First-principles data

## Mg4Bi2AsPO12 (space group Amm2)
SevenNet-l3i5 (machine-learned potential) results
formation energy per atom: -2.09 eV per atom

## MoN$_4$TiZr$_2$ (space group P3m1, no. 156)
r2SCAN results
remark: doubtful; without LO-TO splitting
highest-frequency Γ mode without LO–TO splitting: 570 cm-1